First-principles data

DFT-r2SCAN run on In at the Σ13 (431)[-111] symmetric tilt grain boundary in fcc Cu, substituting for Cu 1.3 Å from the boundary plane, one solute atom per 0.98 nm² (remark: this method missed its lab check) finished: ΔE_seg (bulk Cu substitutional reference, negative = exothermic segregation) = -0.47 eV